Computed values

crystal & space group & system & method & remark & result & lab value \\
\hline
manganese arsenide & #62 & - & AM05 & - & DOS within ~0.2 eV of EF 0.551 states/eV per atom; spin polarisation in the vicinity of the Fermi level -37.37 %; highest spin magnetic moment among all atomic sites 1.655 μB & MnAs (NiAs type, P63/mmc): ordered moment 3.5 μB (powder, for Mn, 130 K, magnetic form factor extrapolated to zero scattering vector, neutron diffraction) \\
(010) ordered PtGe0.5Si0.5 surface & #26 & 12.2 Å thin film & PBEsol & - & DOS within ~0.2 eV of EF 0.437 states/eV per atom & - \\
AuTl2 & I4/mcm & (101) surface, 4.5 Å film & optB88-vdW & doubtful & DOS within ~0.2 eV of EF 0.505 states/eV per atom & - \\
(010) NbTa2N3 surface & #44 & 9.0 Å thin film & PBEsol & - & DOS within ~0.2 eV of EF 0.515 states/eV per atom & - \\
Heusler InCu2La & - & - & PBE+D4 & - & DOS within ~0.2 eV of EF 0.388 states/eV per atom; avg. Fermi velocity vF 5.394 10⁵ m/s & - \\
ordered TaMoAs0.5P1.5 & #8 & - & PBEsol & - & DOS within ~0.2 eV of EF 0.317 states/eV per atom & - \\
Ta2NbAl9 & C2/m & (100) surface, 6.8 Å film & LDA & - & DOS within ~0.2 eV of EF 0.484 states/eV per atom & - \\
(110) BiPtHf surface & #107 & 4.8 Å thin film & PBE & doubtful & DOS within ~0.2 eV of EF 0.660 states/eV per atom & - \\